Task: estimate the PBEsol result for a (010) thin film of Pd$_3$P (about 7 Å thick).
Answer: work function 4.81 eV

Task: estimate the PBE+D4 result for the (001) surface of Mg2ZnSi2 (space group P2/c) (13.3 Å film).
Answer: work function 3.69 eV

Q: What does r2SCAN give for the (11-20) facet of ScIn$_3$C$_3$ (space group P-6m2) (9.5 Å film)?
A: The work function is 3.55 eV.

Task: estimate the BLYP result for the (110) facet of B2 RuTi (space group Pm-3m) (12.9 Å film).
Answer: work function 4.10 eV